amorphous InGaZnO₄ with a low mass density of 5.53 g cm⁻³, O atom (neighbours Ga at 1.83 Å (which has 4 O), Ga at 1.83 Å (4 O), In at 2.08 Å (5 O)), melt-quench model no. 4, without defects, 1 eV smearing, energy calibration from the experimental ZnO peak position | LAK with a full core hole on r²SCAN geometries (remark: such values missed their lab check; a learned potential made the glass) | oxygen K-edge XAS onset (0.25 Mb cross-section threshold): 532.94 eV | centroid energy of the O K-edge absorption spectrum between 528 and 548 eV: 538.59 eV | O K-edge NEXAFS peak position (1st of 3): 534.3 eV | position of the 2nd of 3 oxygen K-edge absorption peaks: 535.6 eV | position of the 3rd of 3 oxygen K-edge X-ray absorption peaks: 545.4 eV